Computed values

harmonic transition-state theory on rev-vdW-DF2 predicts that *CHNH₂ → *NH₂ + *CH on the Al-terminated (101̄1) facet of Ni₂Al₃ (remark: this method missed its lab check on barriers) has a log10 of the forward rate constant in s⁻¹ at 200 °C of 5.3, a log10 of the forward rate constant in s⁻¹ at 300 °C of 6.8, a log10 of the forward rate constant in s⁻¹ at 400 °C of 7.9 and a log10 of the reverse rate constant in s⁻¹ at 300 °C, per site at unit coverages of -12.1.
rev-vdW-DF2 predicts that N(CH3)2 adsorbed on Al-terminated NiAl(100) has a shortest N-Al distance (adsorbate N, surface Al) of 2.06 Å, a d_C–H of the adsorbed species of 1.10 Å and a d_C–N of the adsorbed species of 1.48 Å.
r²SCAN predicts that an In atom (bonded to 4 O and 1 H; to 5 O without the defect; 2.16 Å from the defect) at an O vacancy holding one H (charge -1; as H on metal; the missing O was bonded to 3 In; nearest metals In at 1.9 Å, In at 2.2 Å, In at 2.2 Å, Zn at 3.5 Å and Zn at 3.5 Å) in amorphous mixed oxide of indium, gallium and zinc in the atomic proportions 3:1:2 (remark: not checked against measurements; a learned potential made the glass; it may ionize in a larger cell; metals trap two of the electrons, and in HSE06 such forms are almost never as stable as charge +1; includes a lasting rearrangement of the glass; without the cell's charged background, about 0.2 eV higher per unit of positive charge; with the core hole its sign may differ) has a ΔEB(In 1s, initial state) with respect to the pristine-film In average of 0.70 eV and an In 1s binding energy shift in the initial-state approximation, relative to the same atom without the defect of 0.53 eV.
rev-vdW-DF2 predicts that Hf(HN(CH3)2)(N(CH3)2)2(NH2)Cp adsorbed on Hf/N-terminated HfN(100) (remark: this method missed its lab check) has a formation energy referenced to solid Hf and gas-phase CH₄, NH₃ and H₂ of 5.40 eV.
rev-vdW-DF2 predicts that Ir(acac)(CO)2 adsorbed on Ir(211) precovered with 7.7 NH per nm² (1.82 nm² cell, acac: acetylacetonate) (remark: it may split as it lands) has a maximum Ir-C bond length within the adsorbate of 2.25 Å.
r²SCAN+rVV10 predicts that the etch step (*Si)2(*SiH)Si• + Cl2(g) → (*Si)2(*SiH)SiCl + Cl(g) (the dangling bond taking Cl from Cl2) on Si(100)-(2×1), with one H on each dimer atom (1.18 nm² cell) (remark: not checked against measurements; other bonds change too; without the halogen atom's spin-orbit coupling) has a relative energy of the separated products (separated reactants = 0) of -1.69 eV and a reaction energy before product desorption (relative to isolated reactants) of -3.58 eV.
GGA-PBEsol predicts that Sn segregant at the Σ3 (111)[11̄0] STGB in bcc W (solute coverage of one atom per 0.70 nm²) (remark: only its sign in r2SCAN was checked against measurements) has a Rice-Wang strengthening energy per solute atom (positive = strengthening, negative = embrittling), solute in its most stable site on either fracture surface of -1.93 eV.
transition-state theory with Eckart tunneling on r²SCAN-D4//ωB97X-D3(BJ) gives the gas-phase conversion of W(OH)F₅ to W(OH)₂F₄ via protonolysis by H₂O with release of HF (remark: the same calculation in ωB97M-V missed its lab check on rates) a log₁₀ of the second-order rate constant (cm³ molecule⁻¹ s⁻¹) in the infinite-pressure limit at 100 °C of -22.3, a log₁₀ of the second-order rate constant (cm³ molecule⁻¹ s⁻¹) in the infinite-pressure limit at 200 °C of -20.7, a log₁₀ of the second-order rate constant (cm³ molecule⁻¹ s⁻¹) in the infinite-pressure limit at 300 °C of -19.6 and a log₁₀ of the second-order rate constant (cm³ molecule⁻¹ s⁻¹) in the infinite-pressure limit at 400 °C of -18.9.
r²SCAN ΔSCF on r²SCAN+rVV10 geometries predicts that an O atom (in C10H14IrO4; bonded to C and Ir; one of 3 alike) of the adsorbed product of the step O-H* + Ir(acac)3 → O-Ir(acac)2* + Hacac on hydroxylated m-HfO₂(1̄11) with terminal and bridging OH coverages of 2.3 and 2.3 nm⁻² (surface concentration Γ = 0.76 nm⁻²) (remark: not checked against measurements; the product may have lower forms) has a core-level O 1s binding-energy shift (relative to O bonded to C and Ir in gaseous Ir(acac)3) of 0.29 eV, an initial-state part of the O 1s shift (relative to O bonded to C and Ir in gaseous Ir(acac)3) of 1.14 eV and a final-state (screening) part of the O 1s shift (relative to O bonded to C and Ir in gaseous Ir(acac)3) of -0.85 eV.
r²SCAN gives the H–H complex (Hᵢ–Hᵢ) in tetragonal SnO (charge 0, C4v symmetry, local vibrational mode: the highest of 3, mainly a stretch of H-H) (remark: the neighbours' giving way would lower it by roughly 1%) a 1D anharmonic fundamental frequency along this mode of 3773 1/cm, a ν_anh(0→2) of 7244 1/cm, an anharmonic fundamental frequency with both H atoms replaced by D of 2731 1/cm, an anharmonic H/D frequency ratio of 1.381 and a relative anharmonic shift from the harmonic wavenumber of -7.2 %.
r²SCAN+rVV10 predicts that the ligand transfer O* + PF5 → O-PF4* + F*, which hands F to a top Si atom (originally bonded to 4 O) on amorphous SiO2 with 1.4 free OH per nm² (1.45 nm² cell) (remark: one patch of a glass that a learned potential made; other bonds change too; the site is in a strained three-membered ring; the surface is metastable, as it has a lower form) has a bond length of the newly formed F–Si bond in the product state of 1.58 Å and a bond length of the newly formed P–O bond in the product state of 1.55 Å.
r²SCAN predicts that the La–vacancy complex (La_Hf–V_O) in ordered Hf₀.₅Zr₀.₅O₂ (Pc) (polar orthorhombic phase, Hf and Zr in alternate (001) planes, charge -1, on the O site with 2 Hf at 2.04 to 2.13 Å and 1 Zr at 2.17 Å, atom: O with 2 Zr at 2.10 to 2.24 Å, 1 Hf at 2.15 Å and 1 La at 2.47 Å, 2.5 Å from the defect) (remark: the vacancy's electrons may be shared out unevenly) has a ground-state q_Bader(O) of -1.34 e and an O Bader charge variation ΔQ with respect to the perfect lattice of 0.00 e.
r²SCAN predicts that Zn₂SnO₄ (P₄₁₂₂) with In at 3.1×10²¹ cm⁻³ on 12.5% of Zn sites (neutral impurity under periodic boundary conditions, site surrounded by 4 O, site-symmetry group 2, cell held at the undoped r2SCAN lattice, without spin-orbit coupling) (remark: the same calculation in HSE06 missed its lab check; another form is close in energy, and other methods may prefer it) has a Burstein–Moss shift ΔEBM (undoped host, rigid bands, same electron concentration) of 1.912 eV, an optical mass m_opt of the unperturbed host bands filled to the same electron concentration of 0.591 m_0 and an unscreened plasma energy of the undoped host in the rigid-band approximation at the same electron concentration of 2.68 eV.
r²SCAN+rVV10 gives a short-circuited Ni(001)/PbZr₀.₅Ti₀.₅O₃(001)/Ni(001) capacitor with a tetragonal P4mm film (17 cation planes, (Zr,Ti)O₂-terminated ordered alloy, face-centred cubic Ni strained to fit the film, abrupt monodomain) (remark: not checked against measurements) an out-of-plane strain at the film center relative to bulk with the same in-plane lattice parameters of -1.1 % and a bulk ⟨Δz⟩ (mean out-of-plane polar cation–anion offset) of 0.42 Å.
r²SCAN+rVV10 gives Cl on N's site beside a vacancy of N in free-standing monolayer h-BN (remark: not checked against measurements) a formation energy when neutral (from Cl2 gas and N2 gas) of 10.51 eV.
HSE predicts that C on O's site next to S on O's site in β-Ga2O3 (C2/m) (charge +1, spin 1/2, on the O site with 3 Ga at a mean 1.91 Å and the O site with 3 Ga at a mean 1.91 Å, about C1 symmetry, nucleus: Ga with 3 O at 1.82 to 1.88 Å and 1 C at 1.94 Å, 1.94 Å from the atom with the most spin) (remark: this charge is never the stable one) has a nuclear quadrupole coupling constant (NQCC) of gallium-69 of -31.3 MHz, an electric field gradient asymmetry parameter of 0.52, a site spin magnetisation (Voronoi-cell integration) of 0.009 electrons, a s-orbital spin population in the atom's PAW sphere of -0.002 electrons and a d contribution to the site's PAW-sphere spin magnetisation of 0.010 electrons.
B3LYP-D4/C-PCM gives aqueous Zn-S scission with H₃PO₄ as the etching species (Zn(OH)(H₂O)₂-SH cluster for ZnS) (explicit solvation by 3 further H2O, 1 mol dm⁻³ etchant, mechanism in which the metal first coordinates the new ligand) (remark: this method missed its lab check; the metal has fewer neighbors than in many solids, so may react far more easily than its film; the metal may hold too few waters; ωB97M-V's barriers on metals are below measured ones) a Gibbs free energy increase at 25 °C between the two points that define the ωB97M-V barrier of 64.8 kJ mol⁻¹.
rev-vdW-DF2//r²SCAN+rVV10 gives the reaction Ga(C2H5)3(g) → Ga(C2H5)2* + C2H5* (dissociative adsorption) at two atoms of one trimer (bare As and bare As) on clean (2×2)-reconstructed GaAs(111)B surface (A = 1.66 nm² per surface cell) (remark: r2SCAN+rVV10 missed its lab check on barriers) an Ea from the adsorbed state of 1.21 eV, a transition state energy with respect to the isolated reactants of 0.50 eV and a max(Ej − Ei) over all states i and later states j of the reaction path of 1.21 eV.
r²SCAN on HSE06 geometries predicts that the Mg–H complex (Mg_C–Hᵢ) in diamond (C) (charge 0, spin 1/2, about Cs symmetry, nucleus: C with 4 C at 1.46 to 1.56 Å, 1.46 Å from the atom with the most spin, mean of 2 alike) (remark: in a test radical the isotropic part was over 25% off the all-electron value) has an isotropic ¹³C hyperfine coupling constant of -10.6 MHz and a ¹³C anisotropic hyperfine parameter b (A∥ = a + 2b) of 1.48 MHz.
optB86b-vdW on r²SCAN geometries predicts that Mo impurity in ZrSi₂ (zirconium silicide) (Cmcm) (rich limits from the elemental reference phases or the onset of spontaneous vacancy formation, neglecting secondary compound phases) (remark: the same calculation in r2SCAN missed its lab check; this route is in doubt) has an equilibrium activation energy for diffusion by the Zr vacancy mechanism, relative to its most stable site (Zr-rich limit) of 9.08 eV and a Si-rich equilibrium activation enthalpy of diffusion via V_Zr, with its most stable site as the zero of energy of 5.74 eV.
ωB97M-V/SMD//B3LYP-D4 predicts that the aqueous cleavage of the Si-O bond of Si(OSiH₃)₂F-OSiH₃ (a cluster model of SiO₂) by water (helped by acetic acid) (with 3 extra explicit water molecules and 1 M etchant, via an associative route) (remark: this method missed its lab check; the change with temperature is unreliable) has a Gibbs free energy barrier at 80 °C (largest rise from the reactants or any preceding minimum) of 76.5 kJ mol⁻¹ and a log10 of the Eyring rate constant per bond (s⁻¹) at 80 °C and 1 M etchant of 1.5.
LAK on r²SCAN geometries gives a Ga atom (bonded to 5 O; 3.98 Å from the defect) at interstitial H (charge -1; as a hydroxyl; nearest metals Zn at 2.3 Å, Ga at 2.3 Å, Ga at 2.4 Å, Ga at 2.7 Å and Ga at 3.0 Å) in amorphous oxide of Ga and Zn in the atomic ratio 5:1 (remark: such values missed their lab check; a learned potential made the glass; metals trap two of the electrons; includes a lasting rearrangement of the glass) a nuclear quadrupole coupling constant C_Q of ⁷¹Ga of 9.3 MHz.
RPBE//r²SCAN+rVV10 predicts that the removal of one surface atom as RuBr4(g) on initially bare Ru(10-10), after adsorbing 4.4 Br per nm² (0.92 nm² cell) (remark: not checked against measurements; an upper bound; r2SCAN+rVV10's magnetism here may be an artefact) has an energy cost of removal at the easiest site found, with any ligands abstracted from the surface of 8.55 eV.
HSE06 on r²SCAN geometries gives a Ga atom (bonded to 4 O; 3.72 Å from the defect) at an O vacancy holding two H (charge 0; as two H on metals; the missing O was bonded to 2 Ga and 1 Zn; nearest metals Ga at 1.8 Å, Zn at 2.0 Å, Zn at 3.0 Å, Zn at 3.1 Å and Ga at 3.2 Å) in amorphous oxide of Ga and Zn in the atomic ratio 1:1 (remark: such values missed their lab check; a learned potential made the glass; includes a lasting rearrangement of the glass) a nuclear quadrupole coupling constant C_Q of ⁷¹Ga of -16.7 MHz.
r²SCAN predicts that a free-standing [110] NW (diameter 0.76 nm) of intermetallic PtAl₂ (Fm3̄m) (modeled as a periodic Al₇Pt₄ cell of 11 atoms) has a fraction of bulk bonds broken in the ideal cut (bond cutoff 3.07 Å) of 33 % and a proportion of under-coordinated atoms in the unrelaxed, as-cut geometry of 91 %.
r²SCAN+rVV10 predicts that the band of the symmetric Al-O stretch of OH bonded to two Al and Hf (mixed with the symmetric Hf-O stretch of OH bonded to Hf; one mode per cell) at the reacting site before the step O-H* + O-Hf(OH)3* → (O)2Hf(OH)2* + H2O (earlier: HfCl4 binds at O-H and loses Cl as HCl, then H2O replaces the grafted group's Cl with OH, releasing HCl (three times)) on α-Al₂O₃(0001) (hydroxylated, bridging OH: 15.3 nm⁻²) (in-plane cell area of 1.4 nm²) (remark: less sure, as it couples to atoms that were held) has a relative weight of the specified vibration in the band of 49 %.
HSE06 on r²SCAN geometries gives an O atom (bonded to 1 In, 1 Ga and 1 Zn; 2.59 Å from the defect) at interstitial H (charge -1; as H on metal; nearest metals Ga at 1.6 Å, In at 2.0 Å, Zn at 3.0 Å, Ga at 3.1 Å and In at 3.5 Å) in amorphous mixed oxide of indium, gallium and zinc in the atomic proportions 2:3:1 (remark: such values missed their lab check; a learned potential made the glass; usually not the lowest form at this charge; includes a lasting rearrangement of the glass) a ¹⁷O quadrupole coupling C_Q (eQV_zz/h) of 4.57 MHz.
PBEsol + harmonic transition-state theory on rescaled r²SCAN geometries and vibrations gives migration of the He interstitial in Ni₃Si (nickel silicide) (Pm3̄m) (remark: not checked against measurements; most of the impurity would be trapped at vacancies, so a measured diffusivity would be lower) a common logarithm of the diffusion constant in m² s⁻¹ at 100 °C of -11.7, a common logarithm of the diffusion constant in m² s⁻¹ at 400 °C of -9.0, a common logarithm of the diffusion constant in m² s⁻¹ at 800 °C of -7.9, an apparent activation energy of the diffusion coefficient at 400 °C of 0.43 eV and a log₁₀ of the diffusivity prefactor in m²/s at 400 °C of -5.8.
r²SCAN gives a Fe-on-Ti substitution in anatase TiO₂ (I4₁/amd) (μ_tot(q = +2) = 4 μB, μ_tot(q = +1) = 3 μB) (remark: the same atoms are lower as another defect; the spin is unsure; such values missed their lab check) an effective vibrational energy ħΩ of the charge +2 state along the +2/+1 configuration coordinate of 32 meV, a reorganisation energy λ for q = +1, starting at the q = +2 equilibrium geometry of 0.90 eV, a Huang–Rhys factor in charge state +1, starting from the geometry of charge state +2 of 17, an effective vibrational energy ħΩ of the charge +1 state along the +2/+1 configuration coordinate of 44 meV and a PL band width W(0 K) for electron capture by the +2 state of 0.55 eV.
r²SCAN predicts that an extra Ag atom in OSG (SiCOH) with a methyl group on every Si (charge state 0, averaged over cells) (remark: not checked against measurements; the glass is a bond-switching model) has a diffusion barrier for 10 Å of travel starting at the global-minimum site of 0.42 eV.
HSE gives Mo on Zr's site in monoclinic ZrO2 (P21/c) (charge -1, spin 3/2, about C1 symmetry, nucleus: Zr with 7 O at 2.06 to 2.27 Å, 3.18 Å from the atom with the most spin) (remark: hardly checked against measurements for such a metal; the isotropic part lacks core polarization) a b(⁹¹Zr) (axial hf coupling, A∥ = a + 2b) of -0.26 MHz.
HSE06 on r²SCAN geometries gives an O atom (bonded to 3 In; 3.81 Å from the defect) at two interstitial H from a split H2 (charge 0; as one H on metal and a hydroxyl; the metals nearest to either H are In at 1.8 Å, Ga at 2.6 Å, In at 2.7 Å, In at 2.7 Å and In at 2.8 Å) in amorphous oxide of In and Ga in the atomic ratio 2:1 (remark: such values missed their lab check; a learned potential made the glass) a ¹⁷O quadrupole coupling C_Q (eQV_zz/h) of 5.44 MHz.